{"formula": "Be-for-Ru substitution in amorphous Ru50Ta50", "case": "average over sites", "xc": "PBEsol on r2SCAN geometries", "remark": "the same calculation in r2SCAN missed its lab check; a learned potential made the glass; only 2 sites gave a value; sites were chosen for an easy hop of the host's atom", "vacancy-hop activation energy relative to Ru self-diffusion (migration barrier difference minus binding energy) [eV]": 0.44}
{"formula": "Na on Ru's site in amorphous Ru80P20", "case": "mean over sites", "xc": "r2SCAN", "remark": "this method missed its lab check; a learned potential made the glass; only 1 site gave a value; sites were chosen for an easy hop of the host's atom", "vacancy-hop activation energy relative to Ru self-diffusion (migration barrier difference minus binding energy) [eV]": -1.85}
{"formula": "Ta on Ru's site in amorphous Ru50Ta50", "case": "mean over sites", "xc": "PBEsol on r2SCAN geometries", "remark": "the same calculation in r2SCAN missed its lab check; a learned potential made the glass; only 1 site gave a value; sites were chosen for an easy hop of the host's atom", "vacancy-hop activation energy relative to Ru self-diffusion (migration barrier difference minus binding energy) [eV]": -0.40}